Calculated properties

Formula; System; Theory; Bader charge on Ce for defect charge state q = +2 [e]; Bader charge on Ce for defect charge state q = 0 [e]; Bader charge on Ce for defect charge state q = -1 [e]
α-quartz germania; Ce atom occupying a Ge lattice site; DFT (r2SCAN); 2.45; 2.45; 2.23